Intact adsorbed (benzene)(1,3-cyclohexadiene)ruthenium on adsorbate-free Co(0001) (θ = 1.19 nm⁻²) was studied in r2SCAN on r2SCAN+rVV10 geometries (remark: partly dissociated, with a bond stretched by over 18%), where its work function of the adsorbate-covered surface equals 3.31 eV. Intact adsorbed EtI on bare W(110) (coverage 0.88 per nm²) was studied in r2SCAN on r2SCAN+rVV10 geometries (remark: at best metastable, as a reacted form is lower), where its work function of the adsorbate-covered surface equals 3.95 eV.